According to revPBE, a sheet of Ta3SeS5 (remark: doubtful: it includes the strain energy of another functional's geometry) has an energy of mixing from TaS2 and TaSe2 as such sheets of -0.987 meV/atom. At the PBEsol level, a 2D sheet of ordered TaSe0.5S1.5 (remark: doubtful: the cell and its end members may not have kept one structure) shows an energy of mixing from TaS2 and TaSe2 as such sheets of -3.099 meV/atom. According to PW91, a sheet of Ta3Se4S2 (remark: doubtful: it includes the strain energy of another functional's geometry) has an energy of mixing from TaS2 and TaSe2 as such sheets of -1.779 meV/atom.